DFT results

[r2SCAN+rVV10] low-cristobalite SiO₂(101) (single-silanol coverage: 4.9 nm⁻²), band of the Si-O stretch of O bonded to Mg and Si (the higher in wavenumber of 2 such; one mode per cell) at the reacting site before the step Mg-O-H* + HfCl4 → Mg-O-HfCl3* + HCl (earlier: MgCp2 binds at O-H and loses Cp as CpH, then H2O replaces the grafted group's Cp with OH, releasing CpH), 1.6 nm² cell (remark: not checked against measurements; other bonds also changed, which the equation doesn't show): IR intensity per cell from the dynamic dipole normal to the surface = 240 km/mol